Task: estimate the r2SCAN ΔSCF on r2SCAN+rVV10 geometries result for a surface Hf atom (bonded to 3 O and 2 F, and to F of the adsorbate; 1.2 Å below the adsorbate-free surface's top heavy atom) beside reacted NF3 (split into NO (with O from the slab, with no bond to the surface) and 3 × F (on Hf)) on F-terminated monoclinic HfO<sub>2</sub>(001) (7.6 bridging F/nm²) (coverage 0.95 per nm²) (remark: its lab check passed, but had no case like this; one of several forms of this termination; the surface is metastable, as it has a lower form; its calibration, in a metal, may not carry over; other products may be lower; less sure for a transition metal in a compound).
Answer: Hf 4f7/2 core-level binding energy (CLBE, from the surface's pre-adsorption vacuum level, aligned to one measured peak) 23.57 eV